Computed values

crystal, space group, theory, remark, energy of mixing from SnGeO3 and SnSiO3 in the Cmcm structure [meV/atom]
Sn₂SiGeO₆, C2/m, rev-vdW-DF2, doubtful: the cell and its end members may not have kept one structure, 10.18